Calculated properties

SnZn₂PtBa in I4mm, #107
functional: r2SCAN
D(E) averaged from about 0.2 eV below to about 0.2 eV above EF: 0.423 states/eV per atom
intraband plasma frequency ωp (isotropic average): 4.143 eV
basal-plane Drude plasma energy ħω_p: 4.087 eV
ħω_p,c: 4.253 eV
ρ × λ (directional average): 20.02 10⁻¹⁶ Ω m²
ρλ figure of merit for basal-plane transport: 18.44 10⁻¹⁶ Ω m²

Pt4GeSi in P4/mmm
functional: HSE06
D(E) averaged from about 0.2 eV below to about 0.2 eV above EF: 0.197 states/eV per atom

Ti₂S in P6₃/mmc, #194
functional: LAK
D(E) averaged from about 0.2 eV below to about 0.2 eV above EF: 0.709 states/eV per atom

SrSi₂ in R3̄m, #166
functional: HISS
D(E) averaged from about 0.2 eV below to about 0.2 eV above EF: 0.123 states/eV per atom

Ge₃Sn in R3m, #160
functional: PBEsol
D(E) averaged from about 0.2 eV below to about 0.2 eV above EF: 0.070 states/eV per atom

Au2AgAl in P4/mmm
functional: PBEsol
D(E) averaged from about 0.2 eV below to about 0.2 eV above EF: 0.268 states/eV per atom
Fermi-surface average of vF: 10.81 10⁵ m/s
shear modulus (VRH average): 29.55 GPa
VRH-averaged elastic modulus E: 82.85 GPa
elastic stiffness c11: 156.7 GPa
elastic stiffness c12: 135.4 GPa

Ag4Al in Immm, at 5 GPa
functional: PBEsol
D(E) averaged from about 0.2 eV below to about 0.2 eV above EF: 0.239 states/eV per atom

GeSnS₂Te₂ in P3m1, #156
functional: r2SCAN+D3(BJ)
D(E) averaged from about 0.2 eV below to about 0.2 eV above EF: 0.322 states/eV per atom